Simulation summary

Q: What does transition-state theory on r2SCAN+rVV10 give for the etch step *TiF3 + *F → TiF4(g) (the Ti is an adatom, and takes F from the terrace) on (0001) surface of titanium carrying 0.8 F per nm² on the terrace (1.19 nm² slab cell) (remark: not checked against measurements; a higher saddle may lie on the way; r2SCAN+rVV10's magnetism here may be an artefact; the products lie above the transition state)?
A: The log10[k(25 °C)/s⁻¹] for crossing the barrier is 3.1, the log10[k(250 °C)/s⁻¹] for crossing the barrier is 7.4 and the log10[k(600 °C)/s⁻¹] for crossing the barrier is 9.6.

Task: estimate the ωB97M(2)//PBE0-D3(BJ) result for the gas-phase reaction In(nPr)Cl2 → InCl2 + nPr (remark: not checked against measurements).
Answer: BDE_298 257.1 kJ/mol

Task: estimate the B3LYP-D4/C-PCM result for the first intermediate in the aqueous cleavage of the Si-N bond of Si(NH2)3-NHSi(OH)3 (a cluster model of silicon nitride) by F⁻ (3 further explicit waters, etchant at 1 mol/L, associative path; at this point: adduct).
Answer: Si(central)–N(leaving) bond length 1.776 Å, new Si–F bond length 1.825 Å and ∠(new ligand–central atom–leaving group) 88 degrees

Task: estimate the PBEsol ΔSCF on r2SCAN geometries result for a complex of an O vacancy and substitutional Al on the Si site in α-quartz SiO₂ (charge +1, atom: O with 1 Si at 1.61 Å and 1 Al at 1.68 Å, 1.7 Å from the defect) (remark: such values missed their lab check; an unsure alignment).
Answer: change in oxygen 1s binding energy from its perfect-crystal value 0.02 eV

Q: What does r2SCAN on HSE06 geometries give for substitutional Co on the Ga site in monoclinic InGaZnO₄ [P2/m] (Ga and Zn ordered in rows, charge +1, spin 3/2, about Cs symmetry, nucleus: O with 1 Ga at 1.93 Å, 1 Co at 1.96 Å and 2 Zn at 2.03 Å, 1.96 Å from the atom with the most spin) (remark: the ground state is unsure; in a test radical the isotropic part was over 25% off the all-electron value)?
A: The ¹⁷O A_iso is 0.28 MHz and the ¹⁷O anisotropic HFCC A_aniso (A∥ = A_iso + 2A_aniso) is 2.75 MHz.

Task: estimate the RPBE//rev-vdW-DF2 result for MoO₃/Mo(111) (remark: the same calculation in rev-vdW-DF2 missed its lab check on binding energies).
Answer: G_ads (harmonic), 10 Pa, 200 °C -5.13 eV, G_ads (harmonic), 10 Pa, 300 °C -4.84 eV and G_ads (harmonic), 10 Pa, 400 °C -4.56 eV

Task: estimate the r2SCAN+rVV10 result for a free-standing (0001) film of 10 cation layers cut from layered hexagonal (P63/mmc) ZnO (indexed on a 3.4 × 3.4 × 4.4 Å cell, bare) (remark: not checked against measurements).
Answer: bond length averaged over cation layer 1 as counted from each of the two surfaces 2.002 Å, bond length averaged over cation layer 2 as counted from each of the two surfaces 2.027 Å, bond length averaged over cation layer 3 as counted from each of the two surfaces 2.027 Å, bond length averaged over cation layer 4 as counted from each of the two surfaces 2.027 Å and bond length averaged over cation layer 5 as counted from each of the two surfaces 2.027 Å

Q: What does HSE06 hybrid DFT give for As on O's site in monoclinic HfO2 [P21/c] (on the O site with 4 Hf neighbours at a mean 2.20 Å, net spin 1 μB at charge +4 and 0 μB at charge +3) (remark: it has rearranged away from the named sites; one charge is never the lowest (negative U); an unsure charge correction; the host also self-traps holes; such barriers missed their lab check, and real ones can be far lower)?
A: The ΔEb for hole capture, q = +3 (classical, from potential energy curves along the configuration coordinate) is 0.11 eV and the non-radiative hole-capture barrier by Marcus theory, starting from charge state +3 is 0.09 eV.

Task: estimate the HSE06-D3(BJ)//r2SCAN+rVV10 result for the reaction Ti* + SiF4(g) → [1 Si in Ti's place]* + TiF4(g) at a top Ti atom (originally bonded to 5 O) on pristine rutile TiO₂(110) (1.15 nm² slab cell) (remark: not checked against measurements; sensitive to the slab's thickness).
Answer: energy change of the conversion reaction 1.29 eV

Q: What does r2SCAN with semicore states give for an O atom (bonded to 2 Ga and 1 Zn at 1.85 to 2.12 Å) in Ga-Zn-O in the amorphous phase (Ga:Zn at. ratio 5:1) (non-defective cell, melt-quench realization 1) (remark: such values missed their lab check; a learned potential made the glass)?
A: The ¹⁷O quadrupole coupling constant (C_Q) is 5.68 MHz.

Q: What does transition-state theory on optB88-vdW//r2SCAN+rVV10 give for bis(ethylcyclopentadienyl)ruthenium adsorbed on a full inhibitor layer of acetic acid (bound by AcOH + OH* → C2H3O2* + H2O; 5.6 per nm²) on OH-covered Cu₂O(100) (5.6 bridging OH per nm²), a model for native Cu oxide (at a gas pressure of 10 Pa, in a 1.43 nm² simulation cell) (remark: not checked against measurements; with estimated vibrations)?
A: The common logarithm of the fraction of sites occupied by the intact molecule at equilibrium at 250 °C, disregarding reactions is -7.4.

Q: What does HSE06 on r2SCAN+rVV10 geometries give for anatase TiO2 with 2 Al for Ti and 2 Sb for Ti in 8 formula units (lowest arrangement found, stress-free, space group C2/m) (remark: not checked against measurements)?
A: The computed energy gap is 3.8 eV.